Q: What does a learned potential, Reuss's bound at 300 K, on a structure that the potential relaxed and DFT didn't give for Tl2Sr2O3 (I213)?
A: The Reuss bulk modulus at room temperature from a machine-learning interatomic potential is 58.8 GPa.

Q: What does a learned potential, Reuss's bound at 300 K, on a structure that the potential relaxed and DFT didn't give for cubic Nd3LuN3 (Pm-3m)?
A: The Reuss bulk modulus at room temperature from a machine-learning interatomic potential is 121.2 GPa.

Task: estimate the a learned potential, Reuss's bound at 300 K, on a structure that the potential relaxed and DFT didn't result for tetragonal Ta5Ga3 (I4/mcm).
Answer: Reuss bulk modulus at room temperature from a machine-learning interatomic potential 183.4 GPa

Q: What does a learned potential, Reuss's bound at 300 K, on a structure that the potential relaxed and DFT didn't give for TiCuGa2 (P4/mmm)?
A: The Reuss bulk modulus at room temperature from a machine-learning interatomic potential is 113.2 GPa.